Computed values

According to ωB97M-V/SMD//B3LYP-D4, CH3C(O)OOH + Si(OH)3(SiF3) → CH3COOH + Si(OH)3(OSiF3) (in water) (undissociated species, c = 1 mol/L, pure H2O as implicit solvent only) (remark: checked against only a few measurements) has a Gibbs energy of reaction at 25 °C of -583.7 kJ/mol and an electronic energy of reaction of -592.0 kJ/mol.